formula, method, electronic density of states near the Fermi level (within about 0.2 eV) [states/eV per atom], average electron speed at the Fermi level [10⁵ m/s]
bcc Pt, GW (G₀W₀@PBEsol), 0.914, 7.173